Calculated properties

PBEsol gives Ruddlesden–Popper Ru2Sr3O7 (I4/mmm, no. 139) (-2% equibiaxial strain in (110)) a magnetic moment per atom of 0.3 μ_B/atom.
HSE06 gives Ni2Pt2Co3Mn (P-4m2, no. 115) a cell volume per atom of 13 A^3/atom.